{"formula": "B2 ScCd", "sg": "Pm-3m", "case": "r2SCAN structure", "xc": "HSE06 + Boltzmann transport with a constant mean free path", "remark": "the same calculation in r2SCAN missed its lab check", "ordinary Hall coefficient for ω_cτ ≪ 1 at 295 K (R_H < 0 for electrons) [×10⁻¹⁰ m³/C]": 1.46}
{"formula": "iridium ditelluride", "sg": "C2", "case": "r²SCAN meta-GGA geometry, axes labelled c, a, b from longest to shortest", "xc": "r2SCAN + Boltzmann transport with a constant relaxation time", "remark": "this method missed its lab check on Hall coefficients for a constant mean free path; without dispersion, so weakly bound layers or chains may lie too far apart; the mean Hall coefficient's sign depends on the scattering that is assumed; so anisotropic that a polycrystal's value can lie far from the mean", "orientationally averaged weak-field ordinary Hall coefficient at 295 K [×10⁻¹⁰ m³/C]": -6.14}
{"formula": "Lu2Pd2In", "sg": "P4/mbm", "case": "DFT-r2SCAN optimised crystal structure", "xc": "PBEsol + Boltzmann transport with a constant mean free path", "remark": "the same calculation in r2SCAN missed its lab check", "normal Hall coefficient at 295 K (low field along a, negative for n-type conduction) [×10⁻¹⁰ m³/C]": -0.311, "normal Hall coefficient at 295 K in a weak magnetic field parallel to c (negative for n-type conduction) [×10⁻¹⁰ m³/C]": -1.16, "orientationally averaged weak-field ordinary Hall coefficient at 295 K [×10⁻¹⁰ m³/C]": -0.594}
{"formula": "SrHg", "sg": "Pm-3m", "case": "DFT-r2SCAN optimised crystal structure", "xc": "HSE06 + Boltzmann transport with a constant relaxation time", "remark": "the same calculation in r2SCAN missed its lab check on Hall coefficients for a constant mean free path", "ordinary Hall coefficient for ω_cτ ≪ 1 at 295 K (R_H < 0 for electrons) [×10⁻¹⁰ m³/C]": 0.251}
{"formula": "Li2AuSn", "sg": "F-43m", "case": "DFT-r2SCAN optimised crystal structure", "xc": "HSE06 + Boltzmann transport with a constant relaxation time", "remark": "the same calculation in r2SCAN missed its lab check on Hall coefficients for a constant mean free path", "ordinary Hall coefficient for ω_cτ ≪ 1 at 295 K (R_H < 0 for electrons) [×10⁻¹⁰ m³/C]": 2.18}
{"formula": "hcp Pb", "sg": "P63/mmc", "xc": "r2SCAN + Boltzmann transport with electron-phonon scattering", "remark": "this method missed its lab check on Hall coefficients for a constant mean free path; the phonons aren't converged", "normal Hall coefficient at 295 K (low field along a, negative for n-type conduction) [×10⁻¹⁰ m³/C]": 1.14, "normal Hall coefficient at 295 K in a weak magnetic field parallel to c (negative for n-type conduction) [×10⁻¹⁰ m³/C]": 1.22, "orientationally averaged weak-field ordinary Hall coefficient at 295 K [×10⁻¹⁰ m³/C]": 1.16, "Hall mobility μ_H limited by electron-phonon scattering (T = 295 K, from orientationally averaged quantities) [cm2/V·s]": 4.4}
{"formula": "Ba2BiSb2", "sg": "Immm", "case": "r2SCAN structure, axes a < b < c", "xc": "r2SCAN + SOC + Boltzmann transport with a constant mean free path", "remark": "the same calculation in r2SCAN missed its lab check; without dispersion, so weakly bound layers or chains may lie too far apart; a component's sign depends on the scattering that is assumed; so anisotropic that a polycrystal's value can lie far from the mean", "normal Hall coefficient at 295 K (low field along a, negative for n-type conduction) [×10⁻¹⁰ m³/C]": -17.8, "ordinary low-field Hall coefficient R_H for B ∥ b at 295 K (negative for electrons) [×10⁻¹⁰ m³/C]": -9.70, "normal Hall coefficient at 295 K in a weak magnetic field parallel to c (negative for n-type conduction) [×10⁻¹⁰ m³/C]": 7.63, "orientationally averaged weak-field ordinary Hall coefficient at 295 K [×10⁻¹⁰ m³/C]": -6.64}
{"formula": "Ba3Cd2Sb4", "sg": "C2/m", "case": "r2SCAN structure, axes b < c < a", "xc": "r2SCAN + Boltzmann transport with a constant mean free path", "remark": "this method missed its lab check; without dispersion, so weakly bound layers or chains may lie too far apart; its Fermi surface is small, so slight doping could change this greatly; so anisotropic that a polycrystal's value can lie far from the mean", "orientationally averaged weak-field ordinary Hall coefficient at 295 K [×10⁻¹⁰ m³/C]": 77.2}
{"formula": "Ni2SbTe2", "sg": "P63/mmc", "case": "r2SCAN structure", "xc": "PBEsol + Boltzmann transport with a constant relaxation time", "remark": "the same calculation in r2SCAN missed its lab check on Hall coefficients for a constant mean free path; without dispersion, so weakly bound layers or chains may lie too far apart; a component's sign depends on the scattering that is assumed; so anisotropic that a polycrystal's value can lie far from the mean", "normal Hall coefficient at 295 K (low field along a, negative for n-type conduction) [×10⁻¹⁰ m³/C]": 0.713, "normal Hall coefficient at 295 K in a weak magnetic field parallel to c (negative for n-type conduction) [×10⁻¹⁰ m³/C]": 5.49, "orientationally averaged weak-field ordinary Hall coefficient at 295 K [×10⁻¹⁰ m³/C]": 2.30}
{"formula": "CaZnSn", "sg": "P63/mmc", "case": "DFT-r2SCAN optimised crystal structure", "xc": "r2SCAN + SOC + Boltzmann transport with a constant relaxation time", "remark": "the same calculation in r2SCAN missed its lab check on Hall coefficients for a constant mean free path; the mean Hall coefficient's sign depends on the scattering that is assumed; so anisotropic that a polycrystal's value can lie far from the mean", "normal Hall coefficient at 295 K (low field along a, negative for n-type conduction) [×10⁻¹⁰ m³/C]": 73.8, "normal Hall coefficient at 295 K in a weak magnetic field parallel to c (negative for n-type conduction) [×10⁻¹⁰ m³/C]": 83.4, "orientationally averaged weak-field ordinary Hall coefficient at 295 K [×10⁻¹⁰ m³/C]": 77.0}
{"formula": "SrAu3Ge", "sg": "P4/nmm", "case": "DFT-r2SCAN optimised crystal structure", "xc": "PBEsol + Boltzmann transport with a constant mean free path", "remark": "the same calculation in r2SCAN missed its lab check", "normal Hall coefficient at 295 K (low field along a, negative for n-type conduction) [×10⁻¹⁰ m³/C]": -3.40, "normal Hall coefficient at 295 K in a weak magnetic field parallel to c (negative for n-type conduction) [×10⁻¹⁰ m³/C]": -2.06, "orientationally averaged weak-field ordinary Hall coefficient at 295 K [×10⁻¹⁰ m³/C]": -2.95}
{"formula": "Y3Tl5", "sg": "Cmcm", "case": "r²SCAN meta-GGA geometry, axes labelled c, a, b from longest to shortest", "xc": "HSE06 + Boltzmann transport with a constant relaxation time", "remark": "the same calculation in r2SCAN missed its lab check on Hall coefficients for a constant mean free path; a component's sign depends on the scattering that is assumed", "normal Hall coefficient at 295 K (low field along a, negative for n-type conduction) [×10⁻¹⁰ m³/C]": -0.420, "ordinary low-field Hall coefficient R_H for B ∥ b at 295 K (negative for electrons) [×10⁻¹⁰ m³/C]": -7.18, "normal Hall coefficient at 295 K in a weak magnetic field parallel to c (negative for n-type conduction) [×10⁻¹⁰ m³/C]": -7.54, "orientationally averaged weak-field ordinary Hall coefficient at 295 K [×10⁻¹⁰ m³/C]": -5.04}